Computed values

crystal, system, functional, remark, result
(101) surface of α-cristobalite SiO2 with 4.9 F/nm², "ligand transfer F* + NbCl5 → Cl* + NbFCl4, which hands Cl to a top Si atom (originally bonded to 3 O and 1 F), 1.63 nm² cell", ωB97M-V//r2SCAN+rVV10, r2SCAN+rVV10 missed its lab check on barriers; a higher saddle may lie on the way, "activation barrier (from the adsorbed state) 1.04 eV; transition-state energy (relative to the separated reactants) 0.54 eV; reverse barrier (from the adsorbed products) 0.78 eV; overall barrier (largest rise from any state to a later one, desorption included) 1.04 eV"
bare Si(001)-2×1 surface, "reaction Si3H8(g) → SiH(SiH3)2* + H* (dissociative adsorption) at neighbouring atoms of two dimers in one row (bare Si and bare Si), 2.36 nm² cell", HSE06-D3(BJ)//r2SCAN+rVV10, "r2SCAN+rVV10 missed its lab check on barriers; a barrierless path may exist; a state with two lone dangling bonds may have a lower, spin-polarized form", activation barrier (from the adsorbed state) 0.52 eV; transition-state energy (relative to the separated reactants) -0.49 eV; reverse barrier 2.22 eV; overall barrier (largest rise from any state to a later one) 0.52 eV